{"compound": "Zn_Hf point defect close to the interface of amorphous HfO2 on amorphous InGaZn4O7", "system": "5.9 Å into the amorphous HfO2 from interface 1, at a site bonded to 6 O", "method": "TASK", "remark": "one site in one model; a metastable level in HSE06; includes a wider rearrangement of the stack; involves a charge at which the stack's own anions bond to each other; not converged with the cell's size; the same calculation in HSE06 missed its lab check", "ε(0/-1) − E_VBM, a-InGaZn4O7 [eV]": 1.29}
{"compound": "F⁻/NH4⁺ etching of the Si-H bond of the SiH(GeH3)2-H cluster (model for SiGe) in water", "system": "3 further explicit waters, etchant at 1 mol/L, its parts already together, associative path", "method": "PBE0-D3(BJ)/SMD//B3LYP-D4", "remark": "this method missed its lab check", "maximum Gibbs energy rise from the reactants or any minimum to a later transition state at 25 °C [kJ mol⁻¹]": 93.4, "log10 of the Eyring rate constant per bond (s⁻¹) at 25 °C and 1 M preassociated etchant": -3.6}
{"compound": "interstitial hydrogen in amorphous indium gallium magnesium oxide (In:Ga:Mg = 1:1:1)", "system": "charge -1, as a hydroxyl whose O is bonded to Mg at 2.04 Å, In at 2.17 Å, with the next O 2.4 Å from H", "method": "r2SCAN", "remark": "a learned potential made the glass; this method's wavenumbers just missed their lab check", "harmonic O–H stretch wavenumber [cm⁻¹]": 3651, "O–H bond length [Å]": 0.969, "Bader charge of H [e]": 0.53}
{"compound": "WOCl4* → WOCl3* + Cl* on Si-terminated tetragonal WSi2(112) with 6.4 Cl/nm² preadsorbed", "system": "1.24 nm² cell", "method": "RPBE//rev-vdW-DF2", "remark": "the surface itself rearranges; the layer has a lower arrangement that the search missed; may include a further rebuilding of the surface; only an estimate, as no saddle converged; the reactant is unbound in this method, so this means little", "forward activation barrier from the adsorbed reactant [eV]": 0.84}
{"compound": "an extra Ni atom in amorphous SiO2 with one OH group to six Si", "system": "mean over cells' lowest sites", "method": "HSE06 on r2SCAN geometries", "remark": "not checked against measurements; the glass is a bond-switching model", "(+/2+) defect level above the top of the valence band [eV]": 2.71, "(0/+) defect level above the top of the valence band [eV]": 4.55, "(-/0) defect level above the top of the valence band [eV]": 5.94}
{"compound": "S-on-O substitution near the interface between an amorphous HfO2 overlayer and a MoS2 monolayer", "system": "1.4 Å into the amorphous HfO2 from interface 2, at a site bonded to 3 Hf, Fermi level at the VBM of monolayer MoS2, against orthorhombic S8 and O2 molecules", "method": "r2SCAN+rVV10", "remark": "one site in one model; includes a wider rearrangement of the stack; not converged with the cell's size; an unsure charge correction; not checked against measurements", "E_form(q = +6) [eV]": -0.38, "E_form(q = +5) [eV]": -0.24}
{"compound": "ordered Mg0.25Zn0.75Se", "space_group": "P-43m", "system": "Ta_i, an ordered alloy", "method": "HSE06", "remark": "this charge state isn't settled", "d_min(Ta–Se), q = +3 [Å]": 2.66, "d_min(Ta–Se), q = +2 [Å]": 2.75, "d_min(Ta–Zn), q = +1 [Å]": 2.53, "d_min(Ta–Se), q = -1 [Å]": 2.57}
{"compound": "hydroxylated monoclinic HfO2(-111), with 2.3 terminal OH and 2.3 bridging OH per nm²", "system": "reaction O-H* + Ga(NMe2)3 → O-Ga(NMe2)2* + HNMe2 (first ligand exchange), 1.31 nm² cell", "method": "HSE06-D3(BJ)//r2SCAN+rVV10", "remark": "not checked against measurements; the reference surface relaxed to a lower form; the surface rearranged as it relaxed", "adsorption energy before reaction (negative if bound) [eV]": -3.33, "ΔE_rxn from the separated reactants to the separated products [eV]": -3.06, "energy of the adsorbed products relative to the separated reactants, before desorption [eV]": -3.83, "energy required to desorb the gaseous product [eV]": 0.77}